Within r2SCAN, the Y-Mg-Zr compound YMg14Zr in #187 is found to have a number of 4d electrons per yttrium atom in filled states of 3.1, a centre of gravity of the occupied Y 4d states with respect to the Fermi energy of -1.25 eV, a number of 4d electrons per zirconium atom in filled states of 3.9 and a centre of gravity of the occupied Zr 4d states with respect to the Fermi energy of -1.11 eV.